Simulation summary

Formula  Symmetry  System  Theory  Remark  Result
LiBiTi2O6  Pmm2, orthorhombic  +2.4% uniaxial strain along [100]  GGA-PBE  doubtful  harmonic mean of the directional hole effective masses 1.397 m_e
ZrAl5C6  C2/m, monoclinic  -  GGA-PBE  -  volume per atom 10.4 Å3/atom
In6S2Se3Te4  Cm  -  PET-OMat-S+D3(BJ) (machine-learned potential)  without LO-TO splitting  highest phonon wavenumber at q = 0 (without LO–TO splitting) 330 1/cm
La2Mn3Ir3Ge4  P2/m, monoclinic  -  r²SCAN  -  DOS near EF (about ±0.4 eV) 0.531 states/eV per atom; spin polarization near the Fermi level -16.49 %; maximum spin magnetic moment on a single atom 3.134 Bohr magnetons
Ga3Al2As4Bi  R3m, rhombohedral  -  GGA-PBE  -  volume per atom 25.4 Å3/atom
Zr2Mo2C3Si  P6_3mc, hexagonal  -1% uniaxial strain along [0001]  r²SCAN  -  unit-cell edge length a 3.215 angstrom; c 22.92 angstrom; density 7.097 g cm⁻³; average nearest-neighbor distance 2.261 angstrom; min. Si–1NN distance 2.572 angstrom; longest Si–neighbour distance in the first coordination sphere 2.809 angstrom
Au2In  P6_3/mmc, hexagonal  -  WC  -  volume per atom 18.7 Å3/atom
YGaAl2N4  C2/m, monoclinic  -0.5% uniaxial strain along [100]  GGA-PBEsol  -  harmonic mean of the directional hole effective masses 0.440 m_e; E_strained − E_unstrained 0.344 meV atom⁻¹; stress along the uniaxial loading direction (positive for tension) -2.039 GPa
Gd2NCl2I  Pbcn  -  PBE+U  -  net magnetization 0.00 μB per atom
Pd5NiTe6  P-3m1, trigonal  -  WC  -  DOS near EF (about ±0.4 eV) 0.575 states/eV per atom
Al7P4As3  R3m, rhombohedral  R3m order with 43% unlike pairs  PET-OMAD-S (machine-learned potential)  -  volume per atom 21.5 Å3/atom
ZnS  P63/mmc  -  revTPSS  doubtful: it includes the strain energy of another functional's geometry  ΔE relative to R3m 236.5 meV atom⁻¹
GaAlAsBi  I212121  on the lattice of GaAlAsSb  r²SCAN  -  isotropic shear modulus μ (Hill approximation) 35.62 GPa; E_Hill 91.20 GPa; Poisson's ratio νH in the Hill approximation 0.280; polycrystalline longitudinal sound velocity 4.367 km s⁻¹; polycrystalline transverse sound velocity 2.414 km s⁻¹
B3NPAs  P3m1, trigonal  -  TPSS  doubtful: it includes the strain energy of another functional's geometry  ΔHf -0.03 eV/atom
Ta2NbN3  P3m1  -  LAK  doubtful: it includes the strain energy of another functional's geometry  ΔHf -0.87 eV/atom
PbGeO2  P4/nmm  -  PBE0@PBE  -  calculated Eg (direct) 3.112 eV